Calculated properties

With SCAN+rVV10, we obtain for a neutral Ni vacancy defect (Vac_Ni) (next to 8 Al and 6 Ni) in tetragonal Al2CuNi3 (No. 123) (24-site supercell) (remark: doubtful: the average over energy may be far from the value at the Fermi level itself, and can even change the other way) an electronic density of states near the Fermi level (within about 0.4 eV) of 0.439 states/eV per atom. With hybrid DFT (HSE06), we obtain for neutral Ti on the Ge site (Ti_Ge) in trigonal Ti6Ge2Si (No. 157) (54-site supercell) an electronic density of states near the Fermi level (within about 0.4 eV) of 0.451 states/eV per atom. With DFT (r2SCAN), we obtain for the (11-20) rhombohedral PdY2Se surface (No. 166) (5.9 Å thick film) a work function φ of 3.1 eV. Calculations on Br substituting for S (Br_S) (3-fold site) in orthorhombic HfCuTlS3 (No. 63) (on 1 of 18 sublattice sites) with DFT (LDA) (remark: doubtful) yield a net spin magnetisation per cell of 0.114 μ_B and a largest on-site spin moment of 0.027 μ_B.